| Formula | Space group | System | Theory | Remark | Formation energy [eV] |
|---|---|---|---|---|---|
| Cd₅MgTe₆ | P2 | neutral point defect Cd_{Te} (next to 4 Cd), pure-element reservoirs, 24-atom supercell | MS-PBEl | doubtful: it includes the strain energy of another functional's geometry | 2.81 |
| C₃Nb₂Ta₄ | P3m1 | neutral point defect V_{Nb} (site 2 of 2), pure-element reservoirs, 36-atom supercell | DFT-PBEsol | - | 5.20 |
| Rh₈Sb₂Zr | Immm | neutral point defect Hᵢ, pure-element reservoirs, 33-atom supercell | PET-OMat-S (machine-learned potential) | - | -0.41 |
| β-Hg | - | neutral point defect V_{Hg}, pure-element reservoirs, 32-atom supercell | DFT-r2SCAN | doubtful: it relaxed to a cell whose proportions differ from the given one's by over 8% | 0.28 |
| Pb3CdSe3Te | R3m | neutral Te-on-Se antisite (site 1 of 3), 32-atom cell, from the pure elements | TPSS | doubtful: it includes the strain energy of another functional's geometry | 0.49 |
| GeIr₂LaP | P4/nmm | neutral point defect V_{Ir} (5-fold site), pure-element reservoirs, 30-atom supercell | optPBE-vdW | doubtful: it includes the strain energy of another functional's geometry | 1.12 |
| CuHfPd | P4/nmm | neutral point defect V_{Cu}, pure-element reservoirs, 24-atom supercell | PET-OMAD-S (machine-learned potential) | - | 1.35 |
| PbS₄Sn₂Zn | Cm | neutral point defect V_{Sn} (3-fold site), pure-element reservoirs, 32-atom supercell | DFT-r2SCAN | - | 1.68 |
| Cd₃S₄Se₃Zn₄ | R3m | neutral point defect V_{Cd} (site 3 of 3), pure-element reservoirs, 42-atom supercell | r2SCAN+D4 | - | 3.97 |
| Sc4BBrCl4 | C2/m | neutral Cl vacancy (4-fold site), 30-atom cell, from the pure elements | DFT-r2SCAN | - | 4.66 |
| Al₂Zn₁₃ | R3̄m | neutral point defect Al_{Zn} (9-fold site), Zn-rich limit, 30-atom supercell | MS1 | doubtful: it includes the strain energy of another functional's geometry | -1.04 |
| Au₃Pt | C2/m | neutral point defect V_{Pt}, Pt-rich limit, 32-atom supercell | WC | doubtful: it includes the strain energy of another functional's geometry | 1.13 |
| CN₂Zr₆ | P3̄1m | neutral point defect V_{N}, pure-element reservoirs, 27-atom supercell | DFT (LDA) | doubtful: it includes the strain energy of another functional's geometry | 4.83 |
| CdO | P6₃mc | neutral point defect Cdᵢ, O-rich limit, 32-atom supercell | DFT (LDA) | doubtful: it includes the strain energy of another functional's geometry | 3.69 |
| ordered Sn₀.₁₈₇₅Ge₀.₄₃₇₅Si₀.₃₇₅ | R3m | neutral point defect Geᵢ, pure-element reservoirs, 48-atom supercell | vdW-DF2 | doubtful: it includes the strain energy of another functional's geometry | 3.25 |
| Fe₉Nb₂Zr | R3̄m | neutral point defect Nᵢ, pure-element reservoirs, 36-atom supercell | DFT-r2SCAN | doubtful: it includes the strain energy of another functional's geometry | 0.71 |
| AsGa₆N₄P | P3m1 | neutral point defect Gaᵢ, pure-element reservoirs, 36-atom supercell | DFT (LDA) | doubtful: it includes the strain energy of another functional's geometry | 1.60 |
| tetragonal Fe2B | I4/mcm | neutral B-on-Fe antisite, 24-atom cell, Fe-rich | DFT-PBEsol | - | 2.85 |
| CuLa₃Pd₈ | Cm | neutral point defect V_{Pd} (site 1 of 4), pure-element reservoirs, 36-atom supercell | MACE-MPA-0 (machine-learned potential) | - | 1.29 |
| MoO3 | Pnna | neutral Li interstitial, 32-atom cell, Mo-rich | optB88-vdW | doubtful: it includes the strain energy of another functional's geometry | -2.64 |
| SrRh6Ge3Si | P-6m2 | neutral Ge-on-Rh antisite (12-fold site), 33-atom cell, from the pure elements | DFT-PBEsol | - | 1.23 |
| As₅Ga₇P₂ | I4̄m2 | neutral point defect V_{P}, pure-element reservoirs, 28-atom supercell | DFT-PBEsol | - | 2.90 |
| Al₃Fe₄Ta | P4/mmm | neutral point defect V_{Al} (next to 5 Al, 8 Fe and 1 Ta), pure-element reservoirs, 32-atom supercell | DFT-HSE06 | doubtful: it includes the strain energy of another functional's geometry | 1.83 |
| Al₂S₄Sr | Cccm | neutral point defect V_{Sr}, pure-element reservoirs, 28-atom supercell | DFT-r2SCAN | - | 8.52 |
| Sr3Pd6Bi2Sb | P-3m1 | neutral Pd vacancy, 36-atom cell, from the pure elements | MACE-MPA-0 (machine-learned potential) | - | 0.74 |
| ordered Sr₀.₅Ca₀.₅Ag | Pmma | neutral point defect V_{Ca}, pure-element reservoirs, 32-atom supercell | DFT-PBEsol | - | 2.01 |
| PtRh₂Y | C2/m | neutral point defect V_{Y} (16-fold site), pure-element reservoirs, 36-atom supercell | MACE-MPA-0 (machine-learned potential) | - | 4.21 |
| Mg2CdSn3O6 | Cm | neutral O vacancy (site 3 of 3), 48-atom cell, from the pure elements | r2SCAN+D3(BJ) | - | 4.62 |
| Al₃Co₄Sc | P4/mmm | neutral point defect V_{Al} (site 3 of 3), pure-element reservoirs, 32-atom supercell | MS1 | doubtful: it includes the strain energy of another functional's geometry | 3.80 |
| CuSiY | P6₃/mmc | neutral point defect Yᵢ, pure-element reservoirs, 24-atom supercell | DFT-r2SCAN | - | 3.47 |
| ordered LiIn₀.₅Al₀.₅Se₂ | I4̄2m | neutral point defect Al_{Li}, pure-element reservoirs, 40-atom supercell | PET-OMat-S (machine-learned potential) | - | 2.17 |
| BiLi₄Rb₂Sb | Pmm2 | neutral point defect Li_{Sb}, pure-element reservoirs, 32-atom supercell | WC | doubtful: it includes the strain energy of another functional's geometry | 3.73 |